With MACE-MPA-0 (machine-learned potential), we obtain for rhombohedral PbCr2MnSe6 (R3, #146) a polycrystalline shear modulus in the Voigt-Reuss-Hill approximation of 21.07 GPa, a polycrystalline Young's modulus (Hill) of 55.80 GPa, a C11 of 87.15 GPa, a C12 of 43.11 GPa, a C13 of 39.49 GPa and a C33 of 64.07 GPa.

Calculations on orthorhombic Ag3PSe4 (Pmn2_1, #31) with PET-MAD-S 1.6 (machine-learned potential) yield a polycrystalline shear modulus in the Voigt-Reuss-Hill approximation of 13.09 GPa, a polycrystalline Young's modulus (Hill) of 35.50 GPa, a ν (Hill average) of 0.355, a v_L (polycrystal) of 3.194 km/s, a polycrystalline shear wave velocity of 1.513 km/s and an elastic-constant Debye temperature T_D of 174.9 K.

Calculations on rhombohedral GaScB2O6 (R-3, #148) with PET-OMat-S (machine-learned potential) yield a polycrystalline shear modulus in the Voigt-Reuss-Hill approximation of 91.77 GPa, a polycrystalline Young's modulus (Hill) of 233.5 GPa, a C11 of 360.8 GPa, a C12 of 131.8 GPa, a C13 of 91.32 GPa and a C33 of 233.3 GPa.

Calculations on Mg2Au2Ga (Immm) with PET-OMat-S (machine-learned potential) yield a polycrystalline shear modulus in the Voigt-Reuss-Hill approximation of 25.50 GPa, a polycrystalline Young's modulus (Hill) of 68.94 GPa, a ν (Hill average) of 0.352, a v_L (polycrystal) of 3.571 km/s, a polycrystalline shear wave velocity of 1.707 km/s and an elastic-constant Debye temperature T_D of 212.5 K.

With PET-OMat-S (machine-learned potential), we obtain for tetragonal AlCuZr4 (P4/mmm, #123) a polycrystalline shear modulus in the Voigt-Reuss-Hill approximation of 36.35 GPa, a polycrystalline Young's modulus (Hill) of 96.76 GPa, a C11 of 133.1 GPa, a C12 of 58.60 GPa, a C13 of 89.61 GPa and a C33 of 122.8 GPa.

Calculations on tetragonal Sr6CSeCl6 (P4/mmm, #123) (keeping the Sr6CTeCl6 lattice) with GGA-PBEsol yield a polycrystalline shear modulus in the Voigt-Reuss-Hill approximation of 19.33 GPa, a polycrystalline Young's modulus (Hill) of 47.54 GPa, a C11 of 67.83 GPa, a C12 of 8.15 GPa, a C13 of 9.53 GPa and a C33 of 73.96 GPa.

Calculations on monoclinic ordered In0.875Al0.125As0.25Sb0.75 (Pm, #6) with PET-MAD-S 1.6 (machine-learned potential) yield a polycrystalline shear modulus in the Voigt-Reuss-Hill approximation of 22.72 GPa, a polycrystalline Young's modulus (Hill) of 58.67 GPa, a ν (Hill average) of 0.291, a calculated Vickers hardness (empirical relation) of 3.430 GPa, a v_L (polycrystal) of 3.757 km/s and a polycrystalline shear wave velocity of 2.039 km/s.

Calculations on Pt2Ni2GeSi (P4mm) with MACE-MPA-0 (machine-learned potential) yield a polycrystalline shear modulus in the Voigt-Reuss-Hill approximation of 19.00 GPa, a polycrystalline Young's modulus (Hill) of 55.10 GPa, a C11 of 217.0 GPa, a C12 of 167.8 GPa, a C13 of 154.3 GPa and a C33 of 274.1 GPa.

Calculations on orthorhombic V2HfN (Cmc2_1, #36) with MACE-MPA-0 (machine-learned potential) yield a polycrystalline shear modulus in the Voigt-Reuss-Hill approximation of 77.61 GPa, a polycrystalline Young's modulus (Hill) of 203.6 GPa, a ν (Hill average) of 0.311, a v_L (polycrystal) of 5.560 km/s, a polycrystalline shear wave velocity of 2.909 km/s and an elastic-constant Debye temperature T_D of 408.7 K.

With MACE-MPA-0+D3(BJ) (machine-learned potential), we obtain for C5H3Cl2HgI2As (C2/c) a polycrystalline shear modulus in the Voigt-Reuss-Hill approximation of 4.75 GPa, a polycrystalline Young's modulus (Hill) of 12.41 GPa and a ν (Hill average) of 0.307.

With MACE-MPA-0 (machine-learned potential), we obtain for tetragonal Ga3NiMn2 (P4/mmm, #123) a polycrystalline shear modulus in the Voigt-Reuss-Hill approximation of 50.29 GPa, a polycrystalline Young's modulus (Hill) of 133.4 GPa, a C11 of 187.8 GPa, a C12 of 75.19 GPa, a C13 of 117.0 GPa and a C33 of 157.0 GPa.

With SevenNet-l3i5 (machine-learned potential), we obtain for Ti7Mn2 (C2/m) a polycrystalline shear modulus in the Voigt-Reuss-Hill approximation of 22.92 GPa, a polycrystalline Young's modulus (Hill) of 64.99 GPa, a ν (Hill average) of 0.418, a v_L (polycrystal) of 5.489 km/s, a polycrystalline shear wave velocity of 2.061 km/s and an elastic-constant Debye temperature T_D of 281.0 K.

Calculations on orthorhombic GaAlNiY (Cmc2_1, #36) with PET-OMat-S (machine-learned potential) yield a polycrystalline shear modulus in the Voigt-Reuss-Hill approximation of 48.32 GPa, a polycrystalline Young's modulus (Hill) of 122.7 GPa, a ν (Hill average) of 0.270, a v_L (polycrystal) of 5.154 km/s, a polycrystalline shear wave velocity of 2.894 km/s and an elastic-constant Debye temperature T_D of 368.7 K.

Calculations on Cu2GeSSe2 (Cmc21) with PET-MAD-S 1.6 (machine-learned potential) yield a polycrystalline shear modulus in the Voigt-Reuss-Hill approximation of 27.48 GPa, a polycrystalline Young's modulus (Hill) of 72.44 GPa, a ν (Hill average) of 0.318, a v_L (polycrystal) of 4.416 km/s, a polycrystalline shear wave velocity of 2.282 km/s and an elastic-constant Debye temperature T_D of 278.2 K.

With EAM (force field), we obtain for orthorhombic ordered Ti0.25Zr0.75Pt (Pmmm, #47) a polycrystalline shear modulus in the Voigt-Reuss-Hill approximation of 28.11 GPa, a polycrystalline Young's modulus (Hill) of 79.61 GPa, a ν (Hill average) of 0.416, a v_L (polycrystal) of 4.023 km/s, a polycrystalline shear wave velocity of 1.526 km/s and an elastic-constant Debye temperature T_D of 193.3 K.

Calculations on orthorhombic Ru6WSi5 (Cmmm, #65) with PET-OMat-S (machine-learned potential) yield a polycrystalline shear modulus in the Voigt-Reuss-Hill approximation of 63.18 GPa, a polycrystalline Young's modulus (Hill) of 174.4 GPa, a ν (Hill average) of 0.381, a v_L (polycrystal) of 5.792 km/s, a polycrystalline shear wave velocity of 2.543 km/s and an elastic-constant Debye temperature T_D of 361.8 K.